{"formula": "ordered Sc2Se1.5S0.5Te", "sg": "C2, No. 5", "case": "(010) plane strained biaxially by -2%", "xc": "optB88-vdW", "calculated VBM–CBM gap [eV]": 0.56}